Formula; Space group; Functional; Remark; Formation energy [eV per atom]
FeNbV2; Fm-3m, #225; hybrid DFT (HSE06); -; 0.34
CdZnSnSe4; I-4; r²SCAN+rVV10; -; -0.61
Cl6MgRbSb; P312, #149; PET-OMat-S (machine-learned potential); -; -1.66
AuBaTe3Y; P21/m, #11; DFT (r2SCAN); -; -1.45
PtSbSn; Pmn21, #31; hybrid DFT (HSE06); doubtful: it includes the strain energy of another functional's geometry; -0.56
B2Ti2W; P4/mbm, #127; DFT (PBEsol); -; -0.70
CdHgMgSe3; Imm2, #44; PBEsol+D3(BJ); doubtful: it includes the strain energy of another functional's geometry; -0.59
CoGe4La2Mn3; C222, #21; DFT (r2SCAN); -; -0.59